First-principles data

* O8Si2TaY (I-4m2): DFT-PBEsol reciprocal of the direction-averaged inverse hole effective mass 2.417 m0, GH 98.83 GPa, modulus of elasticity (Hill average) 257.3 GPa, elastic stiffness c11 407.8 GPa, elastic stiffness c12 61.25 GPa, elastic stiffness c13 138.0 GPa
* C2FKO6Pb2 (P63/mmc): DFT (LDA) reciprocal of the direction-averaged inverse hole effective mass 0.775 m0
* phenacite-type GeO4Zn2: DFT-HSE06 (remark: doubtful) reciprocal of the direction-averaged inverse hole effective mass 3.591 m0
* scheelite-type SrMoO4 (I41/a): TASK reciprocal of the direction-averaged inverse hole effective mass 2.929 m0